{"compound": "CaFeGe2Pd", "space_group": "I-4m2, tetragonal", "method": "PET-OMat-S (machine-learned potential)", "remark": "not the ground state", "formation energy [eV/atom]": -0.49}
{"compound": "C4F6I2Te", "space_group": "C2/c, monoclinic", "method": "AM05", "remark": "doubtful: it includes the strain energy of another functional's geometry", "formation energy [eV/atom]": -0.68}
{"compound": "CGa2GeMn4", "space_group": "P-3m1, trigonal", "method": "SevenNet-l3i5 (machine-learned potential)", "formation energy [eV/atom]": -0.08}
{"compound": "InSc2CSn", "space_group": "P4/mmm", "method": "vdW-DF", "remark": "doubtful: it includes the strain energy of another functional's geometry", "formation energy [eV/atom]": -0.29}
{"compound": "SrPtAl", "space_group": "P213", "method": "vdW-DF-cx", "remark": "doubtful: it includes the strain energy of another functional's geometry", "formation energy [eV/atom]": -0.86}
{"compound": "YAuTe2", "space_group": "R-3m", "method": "PET-MAD-S 1.6 (machine-learned potential)", "formation energy [eV/atom]": -0.88}
{"compound": "Hf2Rh3", "space_group": "I4/mmm, tetragonal", "method": "DFT-PBEsol", "formation energy [eV/atom]": -0.79}
{"compound": "Zr2Ru3PtSi2Ge", "space_group": "Amm2", "method": "DFT-PBEsol", "formation energy [eV/atom]": -0.75}
{"compound": "InNiPtRu", "space_group": "F-43m, cubic", "method": "DFT (LDA)", "remark": "doubtful: it includes the strain energy of another functional's geometry", "formation energy [eV/atom]": 0.11}
{"compound": "Ga7N2P2Sb3", "space_group": "R3m, rhombohedral", "method": "DFT-PBEsol", "formation energy [eV/atom]": 0.01}
{"compound": "PbHgSe2", "space_group": "P4/mmm", "method": "hybrid DFT (HSE06)", "remark": "doubtful: it includes the strain energy of another functional's geometry", "formation energy [eV/atom]": -0.05}
{"compound": "Be4CdSe5", "space_group": "P3m1, trigonal", "method": "SevenNet-0 (machine-learned potential)", "formation energy [eV/atom]": -0.70}